Computed values

Task: estimate the HSE06 hybrid DFT result for K3TaSe4 (I-42m).
Answer: atomic volume 42.0 Å3/atom

Q: What does r2SCAN meta-GGA give for SrCrF6 (R-3m)?
A: The formation enthalpy is -3.32 eV per atom.

Task: estimate the DFT (PBEsol) result for Ag2In5 (C2/m).
Answer: density of states N(E) averaged over approximately E_F ± 0.2 eV 0.412 states/eV per atom

Task: estimate the PBEsol+D3 result for Cu6GaSb (Pmm2).
Answer: calculated bandgap energy 0.00 eV

Q: What does HSE06 hybrid DFT give for Ga3B3As4Sb2 (P3m1) (same cell size and shape as Al3B3As4Sb2) (remark: doubtful)?
A: The calculated bandgap energy is 0.40 eV.

Q: What does r2SCAN+D3(BJ) give for C16H22Br6F2As2Sn (P-1) (remark: without LO-TO splitting)?
A: The highest-frequency Γ mode without LO–TO splitting is 3208 1/cm.

Task: estimate the r2SCAN meta-GGA result for HgPb3Se2Te2 (Cmmm) (+2.4% (010) biaxial strain).
Answer: half-trace of the in-plane stress tensor (compression negative) 2.562 GPa

Q: What does DFT (PBEsol) give for MnCoB2 (Pmc2_1) (under an applied pressure of 2 GPa)?
A: The maximum distance from Co to its first-shell neighbors is 2.133 angstrom and the volume change is -0.648 %.